DFT results

With DFT (LDA), we obtain for Sn<sub>4</sub>PbS<sub>2</sub>Se<sub>3</sub> (Imm2) (remark: doubtful: it includes the strain energy of another functional's geometry) an energy of mixing ΔE<sub>mix</sub> (reference states: Pb<sub>5</sub>S<sub>2</sub>Se<sub>3</sub> and Sn<sub>5</sub>S<sub>2</sub>Se<sub>3</sub>, both in space group Immm) of 9.984 meV atom⁻¹. Calculations on SnPb<sub>4</sub>S<sub>2</sub>Se<sub>3</sub> (Imm2) with DFT (LDA) (remark: doubtful: it includes the strain energy of another functional's geometry) yield an energy of mixing ΔE<sub>mix</sub> (reference states: Pb<sub>5</sub>S<sub>2</sub>Se<sub>3</sub> and Sn<sub>5</sub>S<sub>2</sub>Se<sub>3</sub>, both in space group Immm) of 5.275 meV atom⁻¹.